Computed values

Formula	Space group	System	Theory	Result
InS	R$\bar{3}$m, rhombohedral	+1.5% shear strain between [11-20] and [0001]	HSE06+D3	lowest zone-center optical phonon frequency (negative if imaginary) 46.57 cm-1
MgBeGe$_2$P$_4$	I$\bar{4}$, tetragonal	on the lattice of MgBeSi2P4	r2SCAN	lowest zone-center optical phonon frequency (negative if imaginary) 116.2 cm-1; mean clamped-ion dielectric constant 9.114; static refractive index n(0) averaged over directions 3.019